Formula & Space group & Case & Functional & Stiffness matrix element C44 [GPa] & Poisson's ratio (Hill) & Longitudinal sound velocity v_l (polycrystalline) [km s⁻¹] & Transverse elastic wave velocity in the polycrystal [km s⁻¹] & Elastic-constant Debye temperature T_D [K] & measured \\
\hline
tetragonal intermetallic CuCoAl2 & I4/mmm & - & PET-OMat-S (machine-learned potential) & 108.6 & 0.300 & 6.278 & 3.358 & 482.5 & - \\
TiN & Fm-3m & on the lattice of ZrN & DFT-LDA & 132.3 & 0.122 & 6.913 & 4.535 & 652.9 & unstrained TiN (B1, Fm-3m): Debye temperature = 636 K (calorimetric, computed per mole of metal atoms only, low-temperature specific heat); unstrained TiN (cubic, Fm-3m): Poisson's ratio = 0.19 \\